Computed values

formula & symmetry & case & method & result \\
\hline
Ir3Co & I4/mmm & -1% uniaxial strain along [001] & LDA & density of states within about 0.2 eV of the Fermi energy 1.235 states/eV per atom; average electron speed at the Fermi level 4.180 10⁵ m/s; largest local spin magnetic moment μ_spin 0.000 μB \\
Sc2MnCuSi4 & Amm2 & +2.4% biaxial strain in the (001) plane, other dimensions held & r2SCAN & density of states within about 0.2 eV of the Fermi energy 0.453 states/eV per atom; elastic strain energy 17.93 meV atom⁻¹; average in-plane normal stress (+ tensile, − compressive) 8.003 GPa \\
CrAl4 & I4/m & - & LDA & density of states within about 0.2 eV of the Fermi energy 0.529 states/eV per atom; DOS spin polarization near E_F -8.80 %; largest local spin magnetic moment μ_spin 0.286 μB \\
CoNi3Ge2 & P4mm & +1.6% biaxial strain in the (001) plane & LDA & density of states within about 0.2 eV of the Fermi energy 0.713 states/eV per atom \\